Computed values

crystal, method, remark, result, experimental value
film of SrRuO3 (010) on Ga2AsP (001) [zincblende (100)], r2SCAN+rVV10 with HSE06 band edges, this method failed a lab check: a barrier's change between two metals on one substrate, electron barrier 0.839 eV; hole barrier 0.921 eV, -
Pt(001) on HfO2(210) (polar orthorhombic hafnia structure), r2SCAN+rVV10 with HSE06 band edges, -, electron barrier 3.65 eV, "Pt on HfO2: Schottky barrier for electrons = 3.3 eV (film, from band gap minus valence band offset, XPS)"
film of TmAu (110) on ScPdSb (110), r2SCAN+rVV10 with HSE06 band edges, this method failed a lab check: a barrier's change between two metals on one substrate; 4f levels left out, electron barrier 0.428 eV; hole barrier -0.0284 eV, -
monolayer GeSe on TaC(100), r2SCAN+rVV10 with HSE06 band edges, "this method failed a lab check: a barrier's change between two contacts, against spectra", electron barrier 0.450 eV; hole barrier 1.42 eV, -